Computed values

With RPBE on r²SCAN geometries, we obtain for substitutional Ge on the Mo site in amorphous MoN (sample mean, one value per site) (remark: not checked against measurements; a learned potential made the glass; other atoms move most in some hops; some hops end in hardly any well; sites were chosen for an easy hop of the host's atom) a migration barrier into a neighboring Mo vacancy of 0.47 eV and a vacancy-hop activation energy relative to Mo self-diffusion (migration barrier difference minus binding energy) of -1.29 eV. Calculations on substitutional Ga on the Mo site in amorphous MoN (sample mean, one value per site) with RPBE on r²SCAN geometries (remark: not checked against measurements; a learned potential made the glass; other atoms move most in some hops; only 2 sites gave a value; sites were chosen for an easy hop of the host's atom) yield a migration barrier into a neighboring Mo vacancy of 0.58 eV.